Compound & Symmetry & Case & Method & Remark & Result & experiment \\
\hline
Zr$_{3}$HfN$_{4}$ & Pm$\bar{3}$m & - & r2SCAN, with independent particles & - & k$_{film}$(365 nm) 0.62; refractive index n of the film at 365 nm 0.86 & - \\
Mg3TeO6 & R-3 & - & evGW0 & - & computed electronic band gap 6.70 eV & - \\
D019 Fe$_{3}$Ge & P6$_{3}$/mmc & - & r2SCAN, for the best-conducting or the mean polarisation & above a zero of ε1 at 4.12 eV that is too damped to count & lowest plasmon energy (best-conducting or mean polarization) 18.43 eV & - \\
GaHg$_{2}$AgTe$_{4}$ & I$\bar{4}$2m & - & HSE06 hybrid DFT & - & computed minimum direct band gap 0.60 eV & - \\
Y2N & R-3m & - & r2SCAN meta-GGA & - & magnetization M 0.00 μB/atom & - \\
Li2Si3O7 & Pbcm & - & Meep, on r2SCAN with the gap of HSE06 & - & wire-grid polarizer extinction ratio at 193 nm 0.1 dB; WGP transmittance at 193 nm 97 % & - \\
GaGeS & R-3m & - & vdW-DF3-opt2 & - & magnetization M 0.00 μB/atom & - \\
Th5C4 & R-3m & - & r2SCAN meta-GGA & the magnetic order is undecided & max. atomic moment 0.10 μB; net magnetization 0.04 T; Fermi-level spin polarization magnitude 37 % & - \\
D019 Rh$_{3}$Mo & P6$_{3}$/mmc & - & r2SCAN, intrinsic part, bands filled at 300 K & - & SHC for spin along the spin-current direction (r2SCAN) 158 ħ/e S/cm; spin Hall conductivity (r2SCAN) 164 ħ/e S/cm & - \\
MoNa$_{3}$N$_{3}$ & Cc & - & HSE06 hybrid DFT & - & computed minimum direct band gap 2.55 eV; ρ 3.25 g cm⁻³; energy above the convex hull of competing phases -57 meV atom⁻¹ & - \\
SnGeO4 & I41md & - & r2SCAN+rVV10 & - & ρ 6.64 g cm⁻³; energy above the convex hull of competing phases 49 meV atom⁻¹; atomization energy per atom 5.03 eV atom⁻¹ & - \\
La2B4O9 & P-1 & (100) surface & r2SCAN+rVV10 & - & surface energy 1.02 J m⁻² & - \\
In$_{3}$ZnAsSe$_{4}$ & P1 & - & Boltzmann equation in r2SCAN+rVV10 & - & relative coherence contribution to the lattice thermal conductivity at 300 K (BTE, r2SCAN) 1.42 %; ratio of κ$_{L}$ in the most conductive direction to that in the least conductive at 300 K (Boltzmann transport, r²SCAN) 1.20; lowest directional κ$_{L}$ at 300 K (r2SCAN, phonon BTE) 4.35 W/(m K); mean relative phonon linewidth at 300 K (BTE, r2SCAN) 0.98 %; orientation-averaged phonon thermal conductivity at 300 K from r²SCAN Boltzmann transport calculations 4.89 W/(m K) & - \\
Hf$_{2}$CBi & R$\bar{3}$m & - & r2SCAN meta-GGA & - & shear elastic modulus 41 GPa; elastic modulus 111 GPa & - \\
InAsS$_{4}$ & I$\bar{4}$ & - & HSEsol & without LO-TO splitting & maximum zone-center phonon frequency (no LO-TO splitting) 433 cm-1 & - \\
Mg2In2Te5 & P-3m1 & temperature: 300, mass of: In, mass: 69.7 & Boltzmann equation in r2SCAN+rVV10, with In's mass set to 69.7 & - & coherence fraction κ$_{C}$/(κ$_{P}$ + κ$_{C}$) at 300 K from r2SCAN BTE calculations with one element's mass modified 7.75 %; relative weight of four-phonon processes in the scattering of heat-conducting phonons at 300 K after changing the mass of one atomic species (r2SCAN Boltzmann transport) 16.4 %; κ-weighted median phonon MFP at 300 K with mass substitution on one element (Boltzmann transport, r2SCAN meta-GGA) 16.1 nm; a-axis lattice thermal conductivity κ$_{lat}$ at 300 K with mass substitution on one element (r2SCAN, phonon BTE) 2.11 W/(m K); κ$_{l}$,b (300 K, BTE, r2SCAN, mass substitution on one element) 2.11 W/(m K); κ$_{L}$ along c at 300 K (r2SCAN BTE, mass of one atomic species changed) 0.62 W/(m K) & - \\
Sc$_{2}$Te$_{3}$ & R$\bar{3}$c & - & r2SCAN meta-GGA & - & ρ 5.14 g cm⁻³; energy above the convex hull of competing phases 36 meV atom⁻¹; atomization energy per atom 4.38 eV atom⁻¹ & Sc2Te3 (hexagonal): density 5.29 g/cm³ (298 K); Sc2Te3 (phase not stated): cohesive energy 4.38 eV per atom (heats of formation) \\
InPd$_{7}$As$_{2}$ & I4/mmm & - & r2SCAN meta-GGA & - & ρ 10.22 g cm⁻³; energy above the convex hull of competing phases 25 meV atom⁻¹; atomization energy per atom 4.14 eV atom⁻¹; electronic DOS g(E$_{F}$) 0.38 per eV per atom & - \\
InVTi$_{2}$ & P4/mmm & - & r2SCAN meta-GGA & - & ρ 6.23 g cm⁻³; energy above the convex hull of competing phases -29 meV atom⁻¹; atomization energy per atom 4.29 eV atom⁻¹; electronic DOS g(E$_{F}$) 0.66 per eV per atom & - \\
Ga$_{6}$TiLi & P4/mmm & spin-orbit: if heavy & r2SCAN meta-GGA & - & minimum over directions of the phonon-limited resistivity ρ at 300 K (r2SCAN, with SOC correction if any) 22.90 μΩ-cm; ρ$_{max}$/ρ$_{min}$ over directions (r2SCAN, SOC-corrected where applicable) 1.16; Ziman resistivity ρ$_{e}$-ph at T = 77 K 4.23 μΩ-cm; relative increase in electron-phonon resistivity with temperature at 300 K in r²SCAN (spin-orbit correction included, if any) 0.358 % per K; electron transport relaxation time τ$_{tr}$ at 300 K (Drude model, r2SCAN, incl. any SOC correction) 6.1 fs; plasma energy ħω_p calculated with r2SCAN, including any SOC shift 5.64 eV & - \\
Zn$_{4}$MgS$_{5}$ & P3m1 & - & r2SCAN meta-GGA & - & computed minimum direct band gap 2.81 eV & - \\
Re$_{2}$MoTi & Fm$\bar{3}$m & - & G0W0@r2SCAN & - & τ$_{e}$ at 2 eV (G₀W₀) 15.7 fs; electron IMFP at 2 eV (G0W0) 6.7 nm; electron IMFP at 5 eV (G0W0) 1.6 nm; G0W0 quasiparticle lifetime of holes 2 eV below the Fermi level 14.2 fs; hole IMFP at 2 eV (G0W0) 6.4 nm & - \\
Au$_{2}$V$_{3}$ & I4/mmm & - & r2SCAN, from the Fermi surface & - & average plasma frequency 3.68 eV & - \\
Zr4NiSb & P4/mcc & no spin & r2SCAN meta-GGA & - & ΔE$_{f}$ -0.43 eV atom⁻¹ & - \\
BiZr & Cmcm & - & r2SCAN, intrinsic part, bands filled at 300 K & - & SHC for spin along the spin-current direction (r2SCAN) 153 ħ/e S/cm; spin Hall conductivity (r2SCAN) -137 ħ/e S/cm & - \\
Cu$_{2}$GeSeS$_{2}$ & Cc & - & r2SCAN meta-GGA & - & shear elastic modulus 34 GPa; elastic modulus 89 GPa & - \\
Sr2GeSe2S2 & Ama2 & - & a thermal average over PBEsol's bands (fitted to HSE06's, with spin-orbit coupling) & - & m*$_{cond}$ (electrons, HSE06 bands) 0.544 m_0; HSE06 hole conductivity mass m*$_{cond}$ 1.386 m_0 & - \\
MgCd2Te3 & Cc & - & G0W0@r2SCAN (with r2SCAN's spin-orbit coupling added) & - & computed difference between the direct and fundamental band gaps (G0W0+SOC) 0.00 eV & - \\
TlPd$_{5}$P & P4/mmm & - & r2SCAN meta-GGA & - & ΔE$_{f}$ -0.45 eV atom⁻¹ & - \\
(111) TaGe surface & P2$_{1}$3 & - & DFT (PBEsol) & - & surface energy 2.25 J m⁻² & - \\
Hf$_{3}$Ca$_{2}$O$_{8}$ & C2/m & - & r2SCAN meta-GGA & - & magnetization M 0.00 μB/atom & - \\
Cu2ZnGeTe2S2 & Pmn21 & - & r2SCAN meta-GGA & - & mean atomic volume 22.6 Å³/atom & - \\